First-principles data

diffusion of the Ir self-interstitial along the coincidence interface of IrAl(110) with Ta-terminated WC-type TaN(0001), 9:16 heterointerface supercell, azimuthal angle 5.9°, misfit strain of -0.4% and -4.2% accommodated in TaN by DFT-PBEsol (remark: the same calculation in r2SCAN missed its lab check; an idealized interface) => defect segregation energy with respect to bulk IrAl (negative = bound) -3.72 eV
Ir vacancy diffusion along the Σ3(111)[1-10] symmetric tilt grain boundary in CsCl-type IrAl by RPBE (remark: not checked against measurements) => defect segregation energy with respect to bulk IrAl (negative = bound) 1.08 eV